Computed values

Formula & Symmetry & System & Theory & Result \\
\hline
orthorhombic PbH3Br & Cmc21 & at 2.5 GPa & HSE06+D3 & maximum first-shell bond length around bromine 2.984 Å; relative change in volume ΔV/V0 -16.58 % \\
CBr4N2S3 & Pna21 & at 2 GPa & r²SCAN+D3(BJ) & maximum first-shell bond length around bromine 2.662 Å; relative change in volume ΔV/V0 -10.40 % \\
orthorhombic UO2Br & Cmcm & +1.6% uniaxial strain along [100] & rVV10 & maximum first-shell bond length around bromine 3.059 Å; mean lateral strain ε_lat -0.247 % \\
monoclinic WCl3Br & C2/m & at 2 GPa & r²SCAN+D3(BJ) & maximum first-shell bond length around bromine 2.634 Å; relative change in volume ΔV/V0 -7.504 % \\
triclinic C7H5Br2NO2 & P-1 & - & r²SCAN+D3(BJ) & maximum first-shell bond length around bromine 1.898 Å \\
triclinic C4Br4S3 & P-1 & -0.75% biaxial strain in the (010) plane & HSE06+D3 & maximum first-shell bond length around bromine 2.207 Å \\
orthorhombic C7BrF4N & Pna21 & at 1 GPa & HSE06+D3 & maximum first-shell bond length around bromine 1.852 Å; relative change in volume ΔV/V0 -7.712 % \\
triclinic C18H18Br2N2O2 & P-1 & at 2 GPa & r²SCAN+D3(BJ) & maximum first-shell bond length around bromine 1.896 Å; relative change in volume ΔV/V0 -10.49 % \\